Simulation summary

| Crystal | Space group | Theory | Calculated band-gap energy [eV] |
|---|---|---|---|
| ZnGa2SeS3 | P1 | hybrid DFT (HSE06) | 3.16 |